When calcite-type FeBO$_{3}$ (space group #167) is calculated with PBEsol+U (remark: not the ground state), the total magnetic moment per atom is 1.00 Bohr magnetons per atom. When L12 Fe$_{3}$Ni (space group #221) is calculated with r2SCAN+rVV10, the total magnetic moment per atom is 2.13 Bohr magnetons per atom. When VFe$_{2}$Be (space group #225) (lattice fixed to that of VFe$_{2}$Al) is calculated with LDA, the total magnetic moment per atom is 0.21 Bohr magnetons per atom. When MnV2O6 (space group C2/m) is calculated with GGA-PBEsol, the total magnetic moment per atom is 0.56 Bohr magnetons per atom. We ran GGA-PBEsol on CoCu (space group #227) and found that its total magnetic moment per atom is 0.80 Bohr magnetons per atom. When WVSeTe$_{3}$ (space group #156) is calculated with GGA-PBE, the total magnetic moment per atom is 0.14 Bohr magnetons per atom. We ran GGA-PBEsol on NiAs-type CrTe (space group #194) (↑↓↑↓ spin stacking of (10-10) planes) and found that its total magnetic moment per atom is 0.00 Bohr magnetons per atom. When CrTe (P63/mmc) is measured, the saturation moment per atom is 1.25 μB. We ran r²SCAN on CsZnVF$_{6}$ (space group #74) and found that its total magnetic moment per atom is 0.22 Bohr magnetons per atom.